With LAK on r2SCAN geometries, we obtain for an O atom (bonded to 3 In and 1 Ga; 3.04 Å from the defect) at interstitial H (charge +1; as a hydroxyl; nearest metals In at 2.6 Å, In at 2.6 Å, In at 2.8 Å, In at 2.9 Å and In at 3.1 Å) in amorphous InGaZnO_x (In/Ga/Zn molar ratio 3/1/1) (remark: such values missed their lab check; a learned potential made the glass) a ¹⁷O quadrupole coupling C_Q (eQV_zz/h) of 2.58 MHz.